First-principles data

At the HSE06 level, Sr4Zn2N2AsP (Pm) (remark: doubtful: it includes the strain energy of another functional's geometry) shows an energy of mixing ΔE_mix (reference states: Sr2ZnNAs and Sr2ZnNP, both in space group P21/m) of 1.730 meV atom⁻¹.